With rev-vdW-DF2, we obtain for a single Zn-for-Ti substitution 4.7 Å under the terminating Si plane of C54 TiSi2(111) (a < b < c setting) (remark: the clean surface is partly reconstructed) a Zn z-coordinate relative to the top atoms of the clean slab (positive towards vacuum) of -4.86 angstrom, an off-site relaxation distance of zinc of 0.19 angstrom, a Zn–Si nearest-neighbour distance of 2.51 angstrom, a Zn Bader charge of 0.18 e and a Δr_max (host atoms) of 0.17 angstrom. Calculations on Zn in place of one Al atom 2.3 Å below the Al-terminated θ-CuAl2(001) surface with rev-vdW-DF2 (remark: run without spin, though it may be magnetic) yield a Zn z-coordinate relative to the top atoms of the clean slab (positive towards vacuum) of -2.35 angstrom, an off-site relaxation distance of zinc of 0.07 angstrom, a Zn–Cu nearest-neighbour distance of 2.57 angstrom, a Zn–Al nearest-neighbour distance of 2.64 angstrom, a Zn Bader charge of -0.21 e and a Δr_max (host atoms) of 0.12 angstrom.